compound, space group, system, functional, calculated lowest direct band-gap energy E_dir [eV]
C2P2O6Te2, C2/c, at 6 GPa, rVV10, 1.145